According to DFT-r2SCAN, an O atom (bonded to 1 In and 2 Zn; 3.62 Å from the defect) at an O vacancy (charge +2; the missing O was bonded to 2 In, 1 Ga and 1 Zn; nearest metals Ga at 2.2 Å, In at 2.3 Å, In at 2.6 Å, Zn at 3.7 Å and Zn at 3.7 Å) in amorphous InGaZnO4 of low density (5.53 g/cm³) (remark: such values missed their lab check; a learned potential made the glass; includes a lasting rearrangement of the glass) has a C_Q (e²qQ/h) of ¹⁷O of 6.49 MHz and an asymmetry parameter η of the electric field gradient tensor of 0.15.

According to DFT-r2SCAN, an O atom (bonded to 4 In at 2.09 to 2.26 Å) in amorphous indium-zinc oxide (1:1 In:Zn) (sample 4, generated by quenching, no defect introduced) (remark: such values missed their lab check; a learned potential made the glass) has a C_Q (e²qQ/h) of ¹⁷O of -3.15 MHz and an asymmetry parameter η of the electric field gradient tensor of 0.38.